At the DFT (PBEsol) level, trigonal niobium tungsten carbide Nb5WC3 (space group No. 156) shows a ρ(300 K) of 24 uOhm cm.
According to r2SCANh, rhombohedral calcium palladium selenide Ca2PdSe (space group No. 166) has a calculated energy band gap of 0.9 eV.
According to DFT (PBEsol), TiAg3 (space group P63/mmc) (-2% biaxial strain in the (0001) plane) has a net magnetic moment μ of 0.2 μB per atom.
According to DFT (r2SCAN), trigonal In4NAs3 (space group No. 156) has an a-axis lattice constant of 4.127 Å, a cell length c of 13.58 Å, a density ρ of 5.786 g/cm^3, an average nearest-neighbor distance of 2.460 Å, a shortest In–neighbor distance in the first coordination shell of 2.164 Å and a distance from indium to the furthest atom in its first coordination sphere of 2.650 Å.
According to hybrid DFT (HSE06), rhombohedral Ta2Co3Ni intermetallic (space group No. 166) has an electronic density of states near the Fermi level (within about 0.4 eV) of 0.604 states/eV per atom, a Voigt–Reuss–Hill shear modulus of 122.7 GPa, a Hill Young's modulus EH of 317.6 GPa, a largest normal-mode wavenumber at the simulation cell's Brillouin-zone center of 413.4 cm^-1, a Poisson's ratio (Hill) of 0.294 and a speed of sound (longitudinal, polycrystalline) of 5.611 km/s.
At the PET-MAD-S 1.6 (machine-learned potential) level, NiAs-type titanium monoselenide (+2% biaxial strain parallel to (11-20)) shows a lowest zone-center optical phonon frequency (negative if imaginary) of 163.7 cm^-1.
At the DFT-LDA level, triclinic Ag2AlBTe3Se (space group No. 1) shows a harmonic mean of the directional hole effective masses of 0.211 m_e.
According to hybrid DFT (HSE06), stannite copper zinc tin sulfide (+3% axial strain in the [100] direction) has a calculated energy band gap of 1.1 eV.
At the AM05 level, rhombohedral CdScAsS (space group No. 160) shows a formation energy per atom of -0.7 eV atom⁻¹.
According to DFT (PBEsol), monoclinic ScAlSe2O6F2 (space group No. 6) has a calculated energy band gap of 3.5 eV.
According to MACE-MPA-0 (machine-learned potential), rhombohedral NaYSSe (space group No. 160) has a formation energy per atom of -1.8 eV atom⁻¹.
At the SevenNet-0 (machine-learned potential) level, rhombohedral zinc indium gallium oxide Zn2InGa3O8 (space group No. 166) shows a lowest zone-center optical phonon frequency (negative if imaginary) of 89.63 cm^-1.
According to vdW-DF3-opt1, SrPtNi (space group Imma) has an electronic density of states near the Fermi level (within about 0.2 eV) of 0.793 states/eV per atom.
At the MS2 level, tetragonal titanium iridium silicide Ti2IrSi3 (space group No. 123) (remark: doubtful: it includes the strain energy of another functional's geometry) shows a formation energy per atom of -0.4 eV atom⁻¹.
According to DFT (PBEsol), tetragonal K2TeI4 (space group No. 139) has a bulk elastic modulus of 10 GPa.
According to DFT-LDA, rhombohedral Al7N2P4As (space group No. 160) (remark: doubtful: it includes the strain energy of another functional's geometry) has a formation energy per atom of -0.6 eV atom⁻¹.